First-principles data

Q: What does r²SCAN+U give for FeCmO₃ (Pnma, no. 62)?
A: The electron density of states mass is 7.1 m_e, the effective density of conduction states at 300 K is 4.7e+20 per cm³, the distance to the next conduction band of its spin is 0.00 eV, the hole mass is 5.4 m_e, the hole density of states mass is 10 m_e and the effective density of valence states at 300 K is 7.9e+20 per cm³.

Q: What does r²SCAN give for Ba2B2O5 (P21/c)?
A: The electron density of states mass is 0.53 m_e, the effective density of conduction states at 300 K is 9.6e+18 per cm³, the distance to the next conduction band is 0.26 eV, the hole mass is 9.0 m_e, the hole density of states mass is 12 m_e and the effective density of valence states at 300 K is 9.9e+20 per cm³.

Task: estimate the r²SCAN+rVV10 result for Cs₂Li₂ZrTe₄ (C222, no. 21).
Answer: electron density of states mass 2.2 m_e, effective density of conduction states at 300 K 8e+19 per cm³, distance to the next conduction band 0.09 eV, hole mass 0.78 m_e, hole density of states mass 0.76 m_e and effective density of valence states at 300 K 1.7e+19 per cm³

Task: estimate the r²SCAN result for Rb₂SeF₆ (P3̄m1, no. 164).
Answer: electron density of states mass 4.0 m_e, effective density of conduction states at 300 K 2e+20 per cm³, distance to the next conduction band 0.67 eV, hole mass 7.2 m_e, hole density of states mass 12 m_e and effective density of valence states at 300 K 1.1e+21 per cm³

Task: estimate the r²SCAN+rVV10 result for Na₂SrNpBr₈ (P2/m, no. 10).
Answer: electron density of states mass 8.3 m_e, effective density of conduction states at 300 K 6e+20 per cm³, distance to the next conduction band of its spin 0.00 eV, distance to the conduction bottom of the other spin 0.82 eV, hole mass 6.8 m_e and hole density of states mass 4.3 m_e

Task: estimate the r²SCAN+rVV10 result for K₂MgI₂Br₂ (C2/m, no. 12).
Answer: electron density of states mass 0.33 m_e, effective density of conduction states at 300 K 4.8e+18 per cm³, distance to the next conduction band 1.20 eV, hole mass 1.5 m_e, hole density of states mass 5.1 m_e and effective density of valence states at 300 K 2.9e+20 per cm³

Q: What does r²SCAN+rVV10 give for LiTlCe₂S₄ (Cmcm, no. 63)?
A: The electron density of states mass is 2.0 m_e, the effective density of conduction states at 300 K is 7.4e+19 per cm³, the distance to the next conduction band of its spin is 0.00 eV, the hole density of states mass is 24 m_e, the effective density of valence states at 300 K is 3e+21 per cm³ and the distance to the next valence band of its spin is 0.00 eV.

Q: What does r²SCAN+U give for La₂NiTiO₆ (R3̄, no. 148)?
A: The electron density of states mass is 16 m_e, the effective density of conduction states at 300 K is 1.6e+21 per cm³, the distance to the next conduction band of its spin is 0.00 eV, the hole mass is 3.6 m_e, the hole density of states mass is 4.5 m_e and the effective density of valence states at 300 K is 2.4e+20 per cm³.

Task: estimate the r²SCAN+rVV10 result for Na₃Nd₂ErTe₆ (C2/m, no. 12).
Answer: electron density of states mass 1.2 m_e, effective density of conduction states at 300 K 3.4e+19 per cm³, distance to the next conduction band 0.25 eV, hole mass 0.57 m_e, hole density of states mass 1.1 m_e and effective density of valence states at 300 K 2.8e+19 per cm³

Task: estimate the r²SCAN+rVV10 result for FrMgAuS₂ (Cmme, no. 67).
Answer: electron density of states mass 0.45 m_e, effective density of conduction states at 300 K 7.5e+18 per cm³, distance to the next conduction band 0.52 eV, hole mass 0.58 m_e, hole density of states mass 1.6 m_e and effective density of valence states at 300 K 4.9e+19 per cm³

Q: What does r²SCAN+rVV10 give for C14H7Cl2FN2O3 (P-1)?
A: The electron density of states mass is 7.5 m_e, the effective density of conduction states at 300 K is 5.2e+20 per cm³, the distance to the next conduction band is 0.14 eV, the hole mass is 8.4 m_e, the hole density of states mass is 7.7 m_e and the effective density of valence states at 300 K is 5.4e+20 per cm³.

Task: estimate the r²SCAN result for filled beta-cristobalite-type CsTaN2 (Fd-3m).
Answer: electron density of states mass 0.77 m_e, effective density of conduction states at 300 K 1.7e+19 per cm³, distance to the next conduction band 0.00 eV, hole mass 0.58 m_e, hole density of states mass 4.3 m_e and effective density of valence states at 300 K 2.3e+20 per cm³

Task: estimate the r²SCAN+U result for 4H-strontium manganese trioxide.
Answer: electron density of states mass 4.7 m_e, effective density of conduction states at 300 K 2.6e+20 per cm³, distance to the next conduction band of its spin 0.00 eV, hole mass 1.7 m_e, hole density of states mass 1.6 m_e and effective density of valence states at 300 K 5.1e+19 per cm³

Q: What does r²SCAN+rVV10 give for C10H9BrRu (P21/m)?
A: The electron density of states mass is 8.0 m_e, the effective density of conduction states at 300 K is 5.7e+20 per cm³, the distance to the next conduction band is 0.00 eV, the hole mass is 18 m_e, the hole density of states mass is 19 m_e and the effective density of valence states at 300 K is 2.1e+21 per cm³.

Q: What does r²SCAN+rVV10 give for C₂₂H₁₀Br₂F₄ (P1̄, no. 2)?
A: The electron density of states mass is 7.5 m_e, the effective density of conduction states at 300 K is 5.2e+20 per cm³, the distance to the next conduction band is 0.14 eV, the hole mass is 14 m_e, the hole density of states mass is 12 m_e and the effective density of valence states at 300 K is 1e+21 per cm³.

Q: What does r²SCAN+rVV10 give for CsRb₄CuP₂ (P6₃/mmc, no. 194)?
A: The electron density of states mass is 0.31 m_e, the effective density of conduction states at 300 K is 4.3e+18 per cm³, the distance to the next conduction band is 0.66 eV, the hole mass is 3.0 m_e, the hole density of states mass is 5.0 m_e and the effective density of valence states at 300 K is 2.8e+20 per cm³.